Computed values

Compound, Symmetry, System, Functional, Electron affinity χ [eV]
Al2SbAs(100) slab, P-4m2, "AlAs termination above AlSb, from the bulk band edges", r²SCAN+rVV10, 4.1
Ca2NI(10-12) slab, P6_3/mmc, "half a layer of Ca termination above CaI, from the bulk band edges", HSE, 0.7
AlAsO4, I-4, "(112) surface, ending in half a plane of O over 2 O and AlAs, from the bulk band edges", r²SCAN, 4.6
HgCd2Te2Se, Cmc21, "(010) surface, ending in HgTe2Se over 2 Cd, from the bulk band edges", HSE, 4.7
Sr2MgGe2O7(101) slab, P-42_1m, "O (out of GeO) termination above Sr, O, O, Ge (out of GeO) and O, from the bulk band edges", r²SCAN, 2.1
Y2MnCrO6(111) slab, P2_1/c, "O termination above 2 O, O and O, from the bulk band edges", r²SCAN+U, 4.3
FeCrO3(01-12) slab, R-3, "2 O termination above Fe, from the bulk band edges", HSE, 3.7
C16H12MnN2O4(011) slab, P-1, "NH termination above H (out of CH), C, C, 2 C (out of C2H) and H, from the bulk band edges", r²SCAN+rVV10, 4.5